At the r2SCAN+rVV10 level, P substituting for C in rhombohedral graphite (C) [R-3m] (1 in 50) (remark: doubtful: a reported test of magnetic order or of stability may not show what is said of it) shows a substitution energy of 3.5 eV.

At the r2SCAN level, a Cd_Pd center in SnPdBaSi2 [I4mm, No. 107] (1 of 5 replaced) shows a lattice constant a of 4.674 Å, a lattice constant c of 10.58 Å, a mean distance from the doped site to its 5 nearest neighbours of 2.807 Å and a change in volume per atom of 2.564 %.

According to r2SCAN+D3(BJ), a neutral H interstitial in Ba2Pt3Zn6 [P31m] (33-atom cell) has a density of states within about 0.4 eV of the Fermi level of 0.347 states/eV per atom.

According to N12, the ordered InP0.5Sb0.5 (110) surface [Amm2, No. 38] (9.1 Å thick layer) (remark: doubtful: it includes the strain energy of another functional's geometry) has a surface energy of 0.2 J/m².